Simulation summary

## Ti2FeAl (P4/mmm)
r2SCAN results
electrons per atom (filled shells, Ti 3d): 3.0
band centre from the Fermi level (filled shells, Ti 3d): -2.02 eV
electrons per atom (filled shells, Fe 3d): 6.8
band centre from the Fermi level (filled shells, Fe 3d): -2.27 eV
electrons per atom (filled shells, Al 3p): 2.6
band centre from the Fermi level (filled shells, Al 3p): -3.03 eV

## Rh₁₂Si₇Sr₂ (P6̄)
r2SCAN results
remark: metallic, and in good metals electrons carry most of the heat
bulk over shear modulus: 2.39
longitudinal sound speed: 5.83 km/s
transverse sound speed: 3.02 km/s
mean sound speed: 3.38 km/s
Debye temperature: 408 K
minimum lattice thermal conductivity: 1.1 W/(m K)

## NpHfN2Te (P21/m)
HSE06 results
calculated least direct gap: 1.53 eV

## BaCu₂Sn (P6₃/mmc)
r2SCAN results
mean Bader basin volume (Ba): 30.7 Å³
mean Bader basin volume (Cu): 19.0 Å³
mean Bader basin volume (Sn): 30.8 Å³